When an aluminum-on-zinc substitution in tetragonal FeIr₂Zn in No. 123 (1/8 substitution) is calculated with PBEsol, the substitution energy is -1.2 eV.

We ran PBEsol on monoclinic Bi₂FInO₄ in No. 12 and found that its compression modulus is 104 GPa.

When lead on a lattice site in body-centered cubic vanadium (1/54 substitution) is calculated with r2SCAN, the electronic density of states near the Fermi level (within about 0.4 eV) is 1.445 states/eV per atom.

When a palladium-on-aluminum substitution in 211 MAX phase vanadium aluminum carbide (1/8 substitution) is calculated with r2SCAN, the substitution energy is 0.4 eV.

We ran HSE06 on tetragonal PtRh₂ in No. 139 and found that its electronic density of states near the Fermi level (within about 0.4 eV) is 1.041 states/eV per atom.

When the (100) surface of tetragonal LiNaO₄Se in No. 82 (film thickness 7.9 Å) is calculated with HSEsol, the ionization energy is 8.7 eV.

We ran HSE06+D3 on monoclinic ordered In₀.₅Ga₁.₅Te₅ in No. 8 and found that its atomic volume is 34 Å3/atom.

We ran PBEsol on a copper-on-cobalt substitution (next to 6 Co, 3 Rh and 3 Ru) in trigonal Co₄Rh₃Ru₅ in No. 156 (Cu doping level: 25%) and found that its electronic density of states near the Fermi level (within about 0.4 eV) is 1.035 states/eV per atom, its spin polarization P close to the Fermi level is -8.56 %, its net magnetic moment of the simulation cell (spin only) is 4.471 μ_B and its largest on-site spin moment is 1.710 μ_B.

We ran HSE03 on the (112̄0) surface of trigonal BaPtSr in No. 156 (film thickness 11.0 Å) and found that its work function φ is 2.4 eV.

When monoclinic HfSe₆SnTa in No. 8 is calculated with r2SCAN+D3(BJ), the atomic volume is 25 Å3/atom.

When trigonal BrRhTe in No. 156 is calculated with HSE06, the calculated largest E_g near the Fermi energy is 1.452 eV and the calculated E_gap (HOMO-LUMO) is 1.452 eV.

We ran HSE06 on the (110) surface of tetragonal PtTe₄Y₅ in No. 139 (film thickness 11.9 Å) and found that its work function φ is 3.1 eV.

When an aluminum-on-gallium substitution in tetragonal Ga₂Se₂Te in No. 109 (Al doping level: 25%) is calculated with PBEsol+D3, the calculated largest E_g near the Fermi energy is 1.714 eV and the calculated E_gap (HOMO-LUMO) is 1.714 eV.

When the (110) surface of cubic Li₂SiZn in No. 216 (film thickness 8.5 Å) is calculated with LDA, the calculated electronic band gap is 0.0 eV.

We ran r2SCAN+SOC on La2AuZnSi2 in P-6m2 and found that its electronic density of states near the Fermi level (within about 0.4 eV) is 0.609 states/eV per atom.

We ran PET-OMat-S (machine-learned potential) on tetragonal MnPt₃Si₄Sr₂ in No. 115 and found that its compression modulus is 92 GPa.

When trigonal ordered Sn₀.₅Si₀.₃₇₅Ge₀.₁₂₅ in No. 156 is calculated with MACE-MPA-0 (machine-learned potential), the arithmetic mean of the Voigt and Reuss shear moduli is 21.55 GPa, the Young's modulus (Voigt–Reuss–Hill average) is 57.27 GPa, the highest phonon frequency at q = 0 for the cell used in the calculation is 385.7 cm^-1, the SnGe–SnSi mixing energy (P63/mmc endmembers as reference) is 3.384 meV/atom, the Poisson's ratio (Hill) is 0.329 and the theoretical Vickers hardness (H_v, empirical model) is 3.254 GPa.

When rhombohedral Ca₃In₃MgSr in No. 160 is calculated with PET-OMat-S (machine-learned potential), the arithmetic mean of the Voigt and Reuss shear moduli is 15.67 GPa, the Young's modulus (Voigt–Reuss–Hill average) is 40.16 GPa, the highest phonon frequency at q = 0 for the cell used in the calculation is 184.4 cm^-1, the Sr₄MgIn₃–Ca₄MgIn₃ mixing energy (R3̄m endmembers as reference) is 6.277 meV/atom, the Poisson's ratio (Hill) is 0.281 and the polycrystalline longitudinal sound velocity is 3.618 km/s.

When Bi substituting for Al in Al6Ge5 in R-3c (4.17% Bi) is calculated with HSE06 (remark: doubtful), the calculated largest E_g near the Fermi energy is 0.309 eV and the calculated E_gap (HOMO-LUMO) is 0.309 eV.

We ran PBEsol on a platinum-on-gold substitution in cubic AuNb₆Rh in No. 200 (1/4 substitution) and found that its electronic density of states near the Fermi level (within about 0.4 eV) is 1.021 states/eV per atom.

When a neutral tantalum-on-aluminum antisite in tetragonal AlCu₂Ta in No. 99 (32-atom simulation cell, with respect to the elemental phases) is calculated with r2SCAN, the E_form is 1.1 eV.

When a silver-on-gold substitution (14-fold site) in rhombohedral Au₄In₂LaSc in No. 166 (1/16 substitution) is calculated with HSE06, the electronic density of states near the Fermi level (within about 0.4 eV) is 0.372 states/eV per atom.

We ran r2SCAN+rVV10 on a neutral Ge vacancy in Co2AlGe in P4/mmm (32-atom cell) and found that its electronic density of states near the Fermi level (within about 0.4 eV) is 0.449 states/eV per atom.

We ran TM on Hf substituting for Ti in MgTiCu4 in F-43m (1 in 4) and found that its electronic density of states near the Fermi level (within about 0.4 eV) is 0.607 states/eV per atom.

When a neutral Ca-on-Bi antisite (site 2 of 2) in Ca8AuBi5 in I-4 (28-atom cell) is calculated with r2SCAN+D3(BJ), the net magnetic moment of the simulation cell (spin only) is 0.999 μ_B and the largest on-site spin moment is 0.078 μ_B.

We ran N12 on Zr5Sn3S in P63/mcm and found that its electronic density of states near the Fermi level (within about 0.4 eV) is 0.532 states/eV per atom.

We ran PBEsol on Fe substituting for Co (site 1 of 2) in Y5Co2Si in Fmmm (1 in 8) and found that its electronic density of states near the Fermi level (within about 0.4 eV) is 1.018 states/eV per atom, its spin polarization P close to the Fermi level is -0.62 %, its net magnetic moment of the simulation cell (spin only) is 0.630 μ_B and its largest on-site spin moment is 0.850 μ_B.

We ran r2SCAN on a hafnium-on-indium substitution in fluorite-type In₂Pt (1/16 substitution) and found that its electronic density of states near the Fermi level (within about 0.4 eV) is 0.437 states/eV per atom.

When the (010) surface of monoclinic ordered In₀.₆Al₀.₄P in No. 8 (film thickness 6.1 Å) is calculated with HSE06, the average nearest-neighbor distance is 2.401 Å, the separation of the film's two opposite outermost atomic planes is 4.554 Å and the shortest nearest-neighbor distance is 2.316 Å.

We ran r2SCAN on a gold-on-silver substitution in orthorhombic AgAl₃Cu₄ in No. 51 (1/4 substitution) and found that its electronic density of states near the Fermi level (within about 0.4 eV) is 0.222 states/eV per atom.

When the (100) surface of tetragonal GaPt₂SiY in No. 129 (film thickness 6.2 Å) is calculated with r2SCAN, the surface energy γ is 1.4 J m⁻².

When the (101) surface of V8Pt in I4/mmm (5.7 Å film) is calculated with GAM, the work function φ is 3.7 eV.